H-covered Si(111) with one adatom bound to each topmost Si, etch step (*Si)GeF3 + HCl(g) → *SiH + GeClF3(g) (HCl breaking the last Ge-Si back bond), simulation box with 1.15 nm² in-plane area by HSE06-D3(BJ)//r²SCAN+rVV10 with a CCSD(T) cluster correction (remark: not checked against measurements) -> energy change on adsorption of the intact reactant (negative if bound) -0.25 eV, overall reaction energy (isolated reactants to isolated products) 0.22 eV, ΔE_rxn from isolated reactants to adsorbed products (before desorption) -0.03 eV, desorption energy of the gas-phase product 0.25 eV
SiO2(101) surface (α-cristobalite) bearing 4.9 OH/nm² as single silanols, reaction O-SiH(NMe2)2* + H → O-SiH(NMe2)* + HNMe2 (ligand's removal by a hydrogen atom; following O-H* + SiH(NMe2)3 → O-SiH(NMe2)2* + HNMe2; the grafted Si is bonded to one O of the surface), slab model with a 1.63 nm² lateral cell by rev-vdW-DF2//r²SCAN+rVV10 (remark: not checked against measurements) -> energy of adsorption before reaction, with negative values for bound states -0.13 eV, reaction energy ΔE, separated reactants → separated products 0.09 eV
fluorinated α-Al2O3(0001), θ(F) = 10.2 nm⁻², ligand transfer F* + SiCl4 → Cl* + SiFCl3, which hands Cl to a top Al atom (originally bonded to 2 O and 2 F), periodic surface cell, 1.37 nm² in area by ωB97M-V//r²SCAN+rVV10 (remark: not checked against measurements; the starting site has a lower form) -> energy of adsorption before the reaction step (negative if bound) -0.40 eV, overall reaction energy, separated reactants to separated products -0.35 eV, energy of reaction from the isolated reactants to the adsorbed products, without desorption -0.89 eV, product desorption energy 0.54 eV
Si0.5Ge0.5(100)-(2×1) with its dimer atoms each bearing one H, etch step Cl2(g) → Cl (on a further Ge) + Cl (on a further Si), with the surface's Si-Ge parted (the first reaction of Cl2 near the Si-Ge dimer bond of (*Ge)2(*GeH)SiH), Ge site with initial d(Ge–H) = 1.54 Å and d(Ge–Si) = 2.40, 2.41, 2.44 Å, 1.22 nm² supercell by r²SCAN+rVV10 (remark: not checked against measurements; one random arrangement of the alloy) -> energy of adsorption before the reaction step (negative if bound) -0.25 eV, E(product) − E(separated reactants) -3.28 eV
β-Si3N4(0001) substrate with reactive-site densities of 6.0 NH2/nm² and 6.0 NH/nm², reaction N-H* + SiH2(NHtBu)2 → N-SiH2(NHtBu)* + tBuNH2 (first ligand exchange), slab model with a 1.50 nm² lateral cell by ωB97M-V//r²SCAN+rVV10 with a CCSD(T) cluster correction (remark: not checked against measurements) -> energy of adsorption before reaction, with negative values for bound states -0.74 eV, reaction energy ΔE, separated reactants → separated products -0.49 eV, energy of reaction from isolated reactants to adsorbed products, before any product desorbs -1.09 eV, desorption energy of the gaseous product 0.60 eV
bare Ge(001)-2×1 surface, reaction AsH3(g) → AsH2* + H* (dissociative adsorption) at neighbouring atoms of two dimers in one row (bare Ge and bare Ge), slab model with a 2.56 nm² lateral cell by r²SCAN+rVV10 (remark: not checked against measurements) -> energy of adsorption before reaction, with negative values for bound states -0.82 eV, energy of the product relative to the separated reactants -1.54 eV
clean Si(001)-(2×1) with a subsurface C atom under the reaction site, reaction BH3(g) → BH2* + H* (dissociative adsorption) at the two atoms of one dimer (bare Si and bare Si), slab model with a 2.36 nm² lateral cell by HSE06-D3(BJ)//r²SCAN+rVV10 (remark: not checked against measurements) -> energy of adsorption before reaction, with negative values for bound states -2.41 eV, energy of the product relative to the separated reactants -2.30 eV